rocksalt yttrium nitride; QSGW; calculated electronic band gap 1.38 eV [expt.: band gap = 1.5 eV]